Computed values

crystal, system, functional, remark, result
pristine Mo(110), "reaction [C4H7O]* + Hf(NMe2)4 → NMe2* + [C4H7O]Hf(NMe2)3* (Hf(NMe2)4 = tetrakis(dimethylamido)hafnium) at a full inhibitor layer of butanal (bound by butanal → C4H7O* + ½ H2; 5.9 per nm²), less one molecule per cell,, cell footprint 1.54 nm²", optB88-vdW//r²SCAN+rVV10, "not checked against measurements; from a constrained structure, not a true saddle", apparent activation energy relative to the separated reactants 3.30 eV; activation energy Ea referenced to the adsorbed state 4.24 eV
clean (100)-oriented TiN surface, "reaction [C5H7O2]* + Mo(NtBu)2(NMe2)2 → NMe2* + [C5H7O2]Mo(NtBu)2(NMe2)* (Mo(NtBu)2(NMe2)2 = bis(tert-butylimido)bis(dimethylamido)molybdenum) at a full inhibitor layer of acetylacetone (enol) (bound by Hacac → C5H7O2* + ½ H2; 3.4 per nm²), cell footprint 1.78 nm²", rev-vdW-DF2//r²SCAN+rVV10, "not checked against measurements; from a constrained structure, not a true saddle", apparent activation energy relative to the separated reactants 4.78 eV
pristine Ru(0001), "reaction MoO2Cl2 → MoO2Cl2* (between the inhibitors) at a full inhibitor layer of bis(dimethylamino)dimethylsilane (bound by SiMe2(NMe2)2 → SiC6H17N2* + ½ H2; 1.9 per nm²), cell footprint 1.57 nm²", optB88-vdW//r²SCAN+rVV10, "not checked against measurements; the inhibitors move aside, over an unknown barrier; the top may be a constrained point on the way into the layer", apparent activation energy relative to the separated reactants -0.84 eV
fluorosilicate glass (SiOF) with 7% F (modelled as Si36F8O68), "reaction Si-O + H2 → Si-H + H-O of one molecule with one Si-O bond, at one 1.62 Å bond picked for a low transition state, with the attacked Si bonded to 1 F and 3 O, and the leaving O to 2 Si at an angle of 135° to the bond", r²SCAN on r²SCAN+rVV10 geometries, "barely checked against measurements; the glass is a bond-switching model; probably about 0.2 eV too low, to judge by coupled cluster on molecules", energy of the transition state with respect to the separated reactants (free molecule and glass) 2.41 eV; Ea (from the molecule's lowest state next to the bond) 2.44 eV
pristine Cu(111), "reaction [I]* + HfCl4 → Cl* + [I]HfCl3 at a full inhibitor layer of iodoethane (bound by EtI → C2H5* + I*; 2.7 per nm²), cell footprint 1.48 nm²", optB88-vdW//r²SCAN+rVV10, "not checked against measurements; from a constrained structure, not a true saddle; the products lie above the transition state; the top may be a constrained point on the way into the layer", apparent activation energy relative to the separated reactants -0.38 eV
amorphous SiO2 with 4.1 OH per nm², "reaction O-H* + AlMe3 → O-AlMe2* + CH4 (AlMe3 = trimethylaluminium) at a full inhibitor layer of bis(dimethylamino)dimethylsilane (bound by SiMe2(NMe2)2 + H* → SiC4H12N* + C2H7N; 2.1 per nm²), less one molecule per cell,, 1.45 nm² cell", ωB97M-V//r²SCAN+rVV10, not checked against measurements; one patch of a glass that a learned potential made; the reference layer relaxed to a lower form; the slab has a lower form, "apparent activation energy relative to the separated reactants -0.30 eV; activation energy Ea referenced to the adsorbed state 0.87 eV; TS energy on the inhibited surface relative to that on the uninhibited surface, each at its best site 0.42 eV; ΔEr for forming the adsorbed products from the non-interacting reactants -2.11 eV; energy of the separated products relative to the separated reactants -1.91 eV"
amorphous HfO2 with 6.7×10¹⁴ OH/cm², "reaction [C2F3O2]* + HfCl4 → Cl* + [C2F3O2]HfCl3* at a full inhibitor layer of CF3COOH (bound by CF3COOH + OH* → C2O2F3* + H2O; 4.2 per nm²), less one molecule per cell,, cell footprint 1.19 nm²", r²SCAN+rVV10, not checked against measurements; an unconfirmed saddle; one patch of a glass that a learned potential made, apparent activation energy relative to the separated reactants -0.14 eV; activation energy Ea referenced to the adsorbed state 0.67 eV
"amorphous Si3N4 film surface with NH2 and NH site densities of 4.3 and 4.3 nm⁻², respectively", "reaction N-[C2H6ClSi]* + Ru(EtCp)2 → N-Ru(EtCp)* + [C2H6ClSi]EtCp (Ru(EtCp)2 = bis(ethylcyclopentadienyl)ruthenium) at a full inhibitor layer of dichlorodimethylsilane (bound by SiMe2Cl2 + H* → SiC2H6Cl* + HCl; 2.6 per nm²), cell footprint 1.16 nm²", ωB97M-V//r²SCAN+rVV10, "not checked against measurements; from a constrained structure, not a true saddle; its edge-sharing tetrahedra may be unusually reactive; one patch of a glass that a learned potential made; the slab has a lower form", apparent activation energy relative to the separated reactants 5.35 eV; activation energy Ea referenced to the adsorbed state 6.30 eV
amorphous Al2O3 with 7.2×10¹⁴ OH/cm², "reaction O-H* + HfCl4 → O-HfCl3* + HCl at a full inhibitor layer of aniline (bound by aniline + OH* → C6H6N* + H2O; 4.5 per nm²), less one molecule per cell,, cell footprint 1.11 nm²", HSE06-D3(BJ)//r²SCAN+rVV10, "not checked against measurements; a higher saddle may lie on the way; from a constrained structure, not a true saddle; one patch of a glass that a learned potential made; the slab has a lower form", "apparent activation energy relative to the separated reactants -0.71 eV; activation energy Ea referenced to the adsorbed state 1.01 eV; TS energy on the inhibited surface relative to that on the uninhibited surface, each at its best site 1.17 eV"
pristine W(110), "reaction HfCp(NMe2)3 → C11H22HfN3* + H* (by C-H scission; HfCp(NMe2)3 = (cyclopentadienyl)tris(dimethylamido)hafnium) at a full inhibitor layer of (dimethylamino)trimethylsilane (bound by SiMe3(NMe2) → SiC5H14N* + ½ H2; 2.0 per nm²), cell footprint 1.48 nm²", rev-vdW-DF2//r²SCAN+rVV10, "not checked against measurements; the inhibitors move aside, over an unknown barrier", "apparent activation energy relative to the separated reactants 0.74 eV; activation energy Ea referenced to the adsorbed state 1.35 eV; TS energy on the inhibited surface relative to that on the uninhibited surface, each at its best site 3.41 eV; ΔEr for forming the adsorbed products from the non-interacting reactants -0.14 eV"
"phosphosilicate glass (P/Si molar ratio 0.125, simulated as Si32P4O74)", "reaction P-O + NH3 → P-NH2 + H-O of one molecule with one P-O bond, single reaction site picked for a low TS: breaking bond 1.59 Å, first shell of attacked P 4 O, first shell of leaving O 2 P, angle at leaving atom 132°", rev-vdW-DF2 on r²SCAN+rVV10 geometries, "barely checked against measurements; the glass is a bond-switching model; probably about 0.2 eV too low, to judge by coupled cluster on molecules; the highest of 2 saddles; a higher saddle may lie on the way", energy of the transition state with respect to the separated reactants (free molecule and glass) 0.92 eV; Ea (from the molecule's lowest state next to the bond) 1.17 eV
amorphous Ta2O5 with 4.7×10¹⁴ OH/cm², "reaction [C5H7O2]* + Ru(EtCp)2 → EtCp* + [C5H7O2]Ru(EtCp)* (Ru(EtCp)2 = bis(ethylcyclopentadienyl)ruthenium) at a full inhibitor layer of acetylacetone (enol) (bound by Hacac + OH* → C5H7O2* + H2O; 3.1 per nm²), less one molecule per cell,, cell footprint 1.27 nm²", HSE06-D3(BJ)//r²SCAN+rVV10, "not checked against measurements; a lower path may exist; from a constrained structure, not a true saddle; one patch of a glass that a learned potential made; the constraint may raise the top; the slab has a lower form", apparent activation energy relative to the separated reactants 3.41 eV; activation energy Ea referenced to the adsorbed state 4.62 eV
amorphous SiCN:H with a hydrogen content of 21 at.% (simulation cell Si46N32C26H28), "reaction Si-N + NH3 → Si-NH2 + H-N of one molecule with one Si-N bond, lowest value found among bonds of this type", PBE0-D3(BJ) on r²SCAN+rVV10 geometries, "barely checked against measurements; the glass is a bond-switching model; this glass's gap and easiest reactions may be those of defects; probably about 0.2 eV too low, to judge by coupled cluster on molecules; the molecule may have easier ways to react", energy of the transition state with respect to the separated reactants (free molecule and glass) -0.22 eV
amorphous SiCN:H with a hydrogen content of 39 at.% (simulation cell Si36N22C28H54), "reaction Si-C + NH3 → Si-NH2 + H-C of one molecule with one Si-C bond, average of 3 typical bonds", PBE0-D3(BJ) on r²SCAN+rVV10 geometries, "barely checked against measurements; the glass is a bond-switching model; probably about 0.2 eV too low, to judge by coupled cluster on molecules", energy of the transition state with respect to the separated reactants (free molecule and glass) 2.91 eV; Ea (from the molecule's lowest state next to the bond) 3.13 eV
"SiN:H (amorphous, H content 20 at.%, model Si44N62H26)", "reaction Si-N + HF → Si-F + H-N of one molecule with one Si-N bond, one representative bond of length 1.76 Å between the attacked Si (bound to 4 N) and the departing N (bound to 1 H and 2 Si, at 103° and 121° to the bond)", rev-vdW-DF2 on r²SCAN+rVV10 geometries, "barely checked against measurements; the glass is a bond-switching model; probably about 0.2 eV too low, to judge by coupled cluster on molecules; the attacked bond doesn't fully break", energy of the transition state with respect to the separated reactants (free molecule and glass) 0.76 eV; Ea (from the molecule's lowest state next to the bond) 0.78 eV
otherwise H-passivated Si(001)-2×1 surface with rebonded SB steps, "reaction SiHCl3(g) → SiCl3* + H* (dissociative adsorption) at the two atoms of the upper terrace's last dimer (bare Si and bare Si), cell cross-section 4.73 nm² parallel to the surface", HSE06-D3(BJ)//r²SCAN+rVV10 with a ωB97M-V cluster correction, r2SCAN+rVV10 missed its lab check on barriers, "TS energy vs. separated reactants 0.00 eV; reverse barrier height Eb,rev 2.59 eV"
silicon-rich hydrogenated amorphous silicon nitride (SiN:H) with 13% H (modelled as Si52N56H16), "reaction Si-N + H2O → Si-OH + H-N of one molecule with one Si-N bond, at one 1.71 Å bond picked as typical, with the attacked Si bonded to 4 N, and the leaving N to 3 Si at angles of 105° and 117° to the bond", r²SCAN on r²SCAN+rVV10 geometries, "barely checked against measurements; the glass is a bond-switching model; probably about 0.2 eV too low, to judge by coupled cluster on molecules; the attacked bond doesn't fully break", energy of the transition state with respect to the separated reactants (free molecule and glass) 1.63 eV; Ea (from the molecule's lowest state next to the bond) 1.90 eV
bare C54-TiSi2(001), "reaction MoCl5 → MoCl4* + Cl* at a full inhibitor layer of trimethoxy(propyl)silane (bound by Si(nPr)(OMe)3 → SiC5H13O2* + CH3O*; 1.3 per nm²), less one molecule per cell,, 1.57 nm² cell", r²SCAN+rVV10, "not checked against measurements; from a constrained structure, not a true saddle; the slab has a lower form", "apparent activation energy relative to the separated reactants -7.90 eV; activation energy Ea referenced to the adsorbed state 0.11 eV; TS energy on the inhibited surface relative to that on the uninhibited surface, each at its best site -0.64 eV"